compound, case, method, remark, reaction energy of the ligand's uptake [eV]
bare amorphous HfO2, "reaction Hf(OCH3)3* + CH3OH(g) → Hf(OCH3)4* + H* (on O) at a top Hf atom (originally bonded to 5 O), 1.19 nm² cell", ωB97M-V//r2SCAN+rVV10, not checked against measurements; a state may be metastable; one patch of a glass that a learned potential made, -0.63
(01-12) face of α-AlF3 after addition of one AlF3 formula unit, "reaction Al(C2H5)* + F* + C2H6(g) → Al(C2H5)2* + HF(g) at the added Al atom (originally bonded to 5 F), 1.92 nm² slab cell", RPBE//r2SCAN+rVV10, not checked against measurements; a state may be metastable, 2.52
"fluorinated α-Al2O3(0001), θ(F) = 15.3 nm⁻²", "reaction Al* + F* + SiCl4(g) → AlCl* + SiFCl3(g) at a top Al atom (originally bonded to 3 O and 3 F), 1.37 nm² slab cell", RPBE//r2SCAN+rVV10, not checked against measurements, 0.83